First-principles data

Crystal; Symmetry; Method; Result
C8H10Li4O13; #20; r2SCAN+rVV10; "C44 13.3 GPa; C55 9.8 GPa; C66 22.7 GPa"
ordered CaTe0.2Se0.8; #87; r2SCAN+rVV10; "C11 108 GPa; C12 26.2 GPa; C13 17.9 GPa; C33 115 GPa; C44 27.1 GPa; C66 35.5 GPa"
CoNa2Se2; #72; r²SCAN; "C44 11.9 GPa; C55 19.4 GPa; C66 13.1 GPa"
CaZrS3O12; #161; r²SCAN; "C11 98.8 GPa; C12 50.3 GPa; C13 69.1 GPa; C33 73.1 GPa; C44 43.0 GPa; C14 -17.2 GPa"